{"compound": "Ca2CdO3", "space_group": "P-3m1", "method": "PBEsol", "threshold energy for strong absorption (10 per micrometer) [eV]": 3.629, "reflectance at 589 nm [%]": 14.62, "refractive index at 589 nm": 2.238, "589 nm extinction coefficient": 0.000, "refractive index at 193 nm": 2.129, "193 nm extinction coefficient": 0.900}
{"compound": "cubic Sn₃CeS₈", "space_group": "Pm3̄m, No. 221", "method": "r2SCAN", "density [g cm⁻³]": 4.608, "mean NN distance [Å]": 2.799, "cell length a [Å]": 6.473, "average distance from Ce to its 8 nearest neighbors [Å]": 2.822, "average distance from Sn to its 8 nearest neighbors [Å]": 2.797}
{"compound": "cubic InAg₂Ca", "space_group": "Fm3̄m, No. 225", "system": "(110) face, 7.3-Å-thick slab", "method": "r2SCAN+D3(BJ)-ATM", "remark": "doubtful", "density of states within about 0.2 eV of the Fermi energy [states/eV per atom]": 0.406}
{"compound": "orthorhombic Au₃Rb₅O₂", "space_group": "Pbam, No. 55", "system": "(100) face, 14.6-Å-thick slab", "method": "r2SCAN", "electron affinity (EA) [eV]": 1.74}